Calculations on VMoNi₁₄ (Imm2, No. 44) with LDA (VWN) yield an electronic DOS in a window of about ±0.4 eV centered on the Fermi energy of 1.488 states/eV per atom.
Calculations on a Ta-on-Hf substitution (site 1 of 3) in ordered Hf₀.₆Ti₀.₄Se₁.₈Te₀.₂ (P3m1, No. 156) (1/9 substitution) with r2SCAN meta-GGA yield an electronic DOS in a window of about ±0.4 eV centered on the Fermi energy of 0.272 states/eV per atom.
Calculations on Ti₂ZnN (P6₃/mmc, No. 194) with r2SCAN meta-GGA yield an electronic DOS in a window of about ±0.4 eV centered on the Fermi energy of 0.495 states/eV per atom.
With BLYP, we obtain for a neutral vacancy on the Ba sublattice (next to 5 Ag and 2 Ga) in Ba₄Ag₃Ga (Pmm2, No. 25) (32 atoms per supercell) an electronic DOS in a window of about ±0.4 eV centered on the Fermi energy of 0.778 states/eV per atom.
With r2SCAN+SOC, we obtain for InBi₄Se₇ (P3̄m1, No. 164) an electronic DOS in a window of about ±0.4 eV centered on the Fermi energy of 0.284 states/eV per atom.
Calculations on WRu₃Ge₄ (R3, No. 146) with r2SCAN meta-GGA yield an electronic DOS in a window of about ±0.4 eV centered on the Fermi energy of 0.579 states/eV per atom.
Calculations on a Ti-on-vanadium substitution in VW₂ (I4/mmm, No. 139) (1/9 substitution) with r2SCAN meta-GGA yield an electronic DOS in a window of about ±0.4 eV centered on the Fermi energy of 0.590 states/eV per atom.
Calculations on a Sn-on-Al substitution (13-fold site) in IrAl₂ (P31m, No. 157) (1/36 substitution) with r2SCAN meta-GGA yield an electronic DOS in a window of about ±0.4 eV centered on the Fermi energy of 0.220 states/eV per atom.
With vdW-DF2, we obtain for a Sn-on-Sb substitution in Hf₆InSb (Pm3̄, No. 200) (1/4 substitution) an electronic DOS in a window of about ±0.4 eV centered on the Fermi energy of 1.170 states/eV per atom.
With GGA-PBEsol, we obtain for a Pd-on-Ni substitution in L10 NiFe (1/16 substitution) an electronic DOS in a window of about ±0.4 eV centered on the Fermi energy of 0.819 states/eV per atom, a spin polarization around the Fermi energy of -24.81 %, a net spin magnetization integrated over the cell of 50.84 Bohr magnetons and a highest spin moment of any atom of 2.626 Bohr magnetons.
Calculations on a Br-on-S substitution in ordered CuS₀.₅Te₀.₅ (P4mm, No. 99) (12.5% Br doping) with rev-vdW-DF2 yield an electronic DOS in a window of about ±0.4 eV centered on the Fermi energy of 0.581 states/eV per atom.
Calculations on Y₄PtIn₃ (P4/mmm, No. 123) with HSE06 hybrid DFT yield an electronic DOS in a window of about ±0.4 eV centered on the Fermi energy of 0.473 states/eV per atom.
With GGA-PBEsol, we obtain for a neutral vacancy on the Si sublattice in CaZnSi (P6₃/mmc, No. 194) (24 atoms per supercell) an electronic DOS in a window of about ±0.4 eV centered on the Fermi energy of 0.373 states/eV per atom.
With AM05, we obtain for a neutral vacancy on the La sublattice (15-fold site) in Mg₃La₄Co₂ (P2/m, No. 10) (36 atoms per supercell) an electronic DOS in a window of about ±0.4 eV centered on the Fermi energy of 0.915 states/eV per atom.
Calculations on VIrRh₂ (P4/mmm, No. 123) with HSE06 hybrid DFT yield an electronic DOS in a window of about ±0.4 eV centered on the Fermi energy of 0.399 states/eV per atom.
Calculations on a Nb-on-Ti substitution in 1T-TiSe₂ (1/9 substitution) with rVV10 yield an electronic DOS in a window of about ±0.4 eV centered on the Fermi energy of 0.427 states/eV per atom.
Calculations on Y4SiSe3 (I4/mmm) with OFR2 yield an electronic DOS in a window of about ±0.4 eV centered on the Fermi energy of 0.348 states/eV per atom.
Calculations on Ag substituting for Pt (site 3 of 5) in Pt12Ni3Cu (P4/mmm) (4.17% Ag) with AM05 yield an electronic DOS in a window of about ±0.4 eV centered on the Fermi energy of 1.337 states/eV per atom, a spin polarization around the Fermi energy of -19.33 % and a highest spin moment of any atom of 0.604 Bohr magnetons.
With PBEsol+SOC, we obtain for ZrTaCoNi₃ (R3m, No. 160) (remark: doubtful: the average over energy may be far from the value at the Fermi level itself, and can even change the other way) an electronic DOS in a window of about ±0.4 eV centered on the Fermi energy of 1.142 states/eV per atom.
With DFT-LDA, we obtain for a neutral Nb antisite on the Si site (site 1 of 3) in Ta₂NbSi₃C₆ (P3m1, No. 156) (36 atoms per supercell) an electronic DOS in a window of about ±0.4 eV centered on the Fermi energy of 0.213 states/eV per atom.
Calculations on a Sb-on-Nb substitution (site 2 of 2) in HfNb₂V₃N₆ (P3m1, No. 156) (1/8 substitution) with HSE06 hybrid DFT yield an electronic DOS in a window of about ±0.4 eV centered on the Fermi energy of 0.232 states/eV per atom.
With TM, we obtain for an Au-on-Ru substitution in RuFeIrSi (F4̄3m, No. 216) (12.5% Au doping) an electronic DOS in a window of about ±0.4 eV centered on the Fermi energy of 0.714 states/eV per atom, a spin polarization around the Fermi energy of -57.16 %, a net spin magnetization integrated over the cell of 32.64 Bohr magnetons and a highest spin moment of any atom of 3.030 Bohr magnetons.
Calculations on a neutral vacancy on the Si sublattice (site 4 of 5) in Ta₃Si₅C₈ (Pm, No. 6) (32 atoms per supercell) with r2SCAN meta-GGA yield an electronic DOS in a window of about ±0.4 eV centered on the Fermi energy of 0.225 states/eV per atom.
Calculations on a neutral vacancy on the Ga sublattice (next to 4 Ga, 6 Ti and 2 V) in Ti₅VGa₆ (Immm, No. 71) (36 atoms per supercell) with HSE06 hybrid DFT yield an electronic DOS in a window of about ±0.4 eV centered on the Fermi energy of 0.473 states/eV per atom.